α-Al2O3 [R-3c], Br at the O position (BrO), net spin moment: 1 μB for charge +2, 0 μB for charge +1, metastable defect configuration for charge +1 by HSE06 + one-dimensional multiphonon theory (remark: one charge is never the lowest (negative U); other routes probably dominate; such values missed their lab check badly, and real capture can be far faster) → direct multiphonon hole capture cross-section at 300 K, charge state +1 3.8e-21 cm², direct multiphonon hole capture cross-section at 150 K, charge state +1 5.4e-22 cm², direct multiphonon hole capture cross-section at 450 K, charge state +1 8.5e-21 cm², direct multiphonon hole capture coefficient at 300 K for the defect in charge state +1 3e-14 cm³/s, Ea of the hole-capture cross-section σp(T) around 300 K (initial charge state q = +1) 0.06 eV
tetragonal (P42/nmc) HfO2 co-doped with Al on 6.25% and Y on 6.25% of the cation sites, with compensating vacancies on 3.12% of the O sites, σ = 0, single SQS configuration, Hf28Al2Y2O62 by PBEsol (remark: not checked against measurements; the tetragonal cell is distorted, and is tetragonal only on average) → mean high-frequency relative permittivity 4.94
3C-SiC (F-43m) with Ga on 3.12% of the C sites (1.5×10²¹ cm⁻³), periodic array of neutral dopants, at the undoped r2SCAN lattice, no spin-orbit coupling by r2SCAN (remark: not checked against measurements; the valence band edge is ill-defined) → calculated mean energy of the majority-spin Ga p level in the gap (above the valence band edge) 0.75 eV, calculated bottom of the majority-spin Ga p level in the gap (above the valence band edge) 0.41 eV, calculated top of the majority-spin Ga p level in the gap (above the valence band edge) 1.01 eV, occupied fraction of the majority-spin Ga p-derived defect level in the energy gap 100 %, share on Ga of the majority-spin Ga p level in the gap 29 %
solid Pt(C8H8F6NO2)2 (C8H8F6NO2 has SMILES COCCN=C(C=C([O-])C(F)(F)F)C(F)(F)F), ordered P-1 representation of a disordered molecular crystal, 2-formula-unit primitive cell, hypothetically packed as in the analogous Pd compound by rev-vdW-DF2 → ρ 2.282 g/cm³
reaction Ru(CO)3(NH3)(g) + e⁻ → Ru(CO)3⁺(g) + NH3(g) + 2e⁻ by B2GP-PLYP-D3(BJ)//ωB97X-D3(BJ) (remark: not checked against measurements) → thermochemical reaction threshold ΔE(0 K) 9.36 eV
bcc Mo Σ11 (332)[1-10] symmetric tilt grain boundary containing Al, area per solute atom of 0.93 nm² by PBEsol (remark: only its sign in r2SCAN was checked against measurements) → ΔW_sep per solute atom (Rice-Wang), solute at the most stable site of either fracture surface, negative for embrittlement -0.85 eV
ScCl + Cl⁺ + 2e⁻ channel in the electron ionization of gas-phase ScCl2 by PBE0-D3(BJ)//ωB97X-D3(BJ) (remark: not checked against measurements; a ground state's spin is unsure) → thermochemical reaction threshold ΔE(0 K) 17.94 eV
an O vacancy near the interface of amorphous HfO2 on amorphous In2O3, 2.6 Å into the amorphous In2O3 from interface 2, total charge 0, reaction: the O vacancy + H2 → 2 H on its cations by HISS (remark: one path at one site in one model; may include a change elsewhere in the stack; not checked against measurements) → reverse barrier 1.54 eV